Simulation summary

Q: What does HSE06 hybrid DFT give for an O vacancy with added 2 F near the interface of SiO2 on the polar faces of Al0.25Ga0.75N (1.0 Å into the amorphous SiO2 from interface 1, the metal face, (0001), of Al0.25Ga0.75N against SiO2) (remark: one site in one model; not checked against measurements)?
A: The binding energy (positive if bound) relative to 2 separate atoms of interstitial F 4.1 Å into the amorphous SiO2 (Fermi level at the CBM of Al0.25Ga0.75N) is 2.03 eV.

Q: What does r²SCAN ΔSCF give for a Ti atom (bonded to 1 H at 1.76 Å and 5 N at 2.03 to 2.15 Å; bonded to the added H; in the electrode's outer plane) at interstitial H (1.6 Å into the amorphous HfO2 from the electrode's outer plane) in a stack of amorphous HfO2 between TiN(001) electrodes (remark: atoms' shifts narrowly missed their lab check; one small model of the interface; the stack has a lower, rebuilt form; includes a wider rearrangement of the stack; atoms move off their sites)?
A: The core-level Ti 2p binding-energy shift (relative to the same atom without the defect) is -0.27 eV.

Task: estimate the LAK with a full core hole on r²SCAN geometries result for an O atom (of a hydroxyl; neighbours Ga at 1.91 Å (which has 5 O), In at 2.37 Å (6 O); H at 0.974 Å; 0.97 Å from the defect) at interstitial H (charge +1; as a hydroxyl; nearest metals Ga at 2.3 Å, Ga at 2.6 Å, In at 2.6 Å, In at 3.0 Å and Ga at 3.0 Å) in a-InGaZnO (In:Ga:Zn = 2:3:1) (broadening of 1 eV, energy axis shifted so the ZnO peak matches experiment) (remark: not checked against measurements; a learned potential made the glass).
Answer: peak cross-section of the O K-edge absorption (1st of 2 peaks) 1.23 Mb and peak cross-section of the O K-edge absorption (2nd of 2 peaks) 0.95 Mb

Task: estimate the RPBE//rev-vdW-DF2 result for the reaction W(C6H6)2(g) + 12 N2O(g) → W(s) + C6H6(g) + 6 CO2(g) + 3 H2(g) + 12 N2(g) (remark: this method missed its lab check, putting depositions too far uphill).
Answer: electronic reaction energy -30.83 eV, reaction free energy with each gas at 1 bar (200 °C) -38.01 eV, reaction free energy with each gas at 1 bar (300 °C) -39.30 eV and reaction free energy with each gas at 1 bar (400 °C) -40.61 eV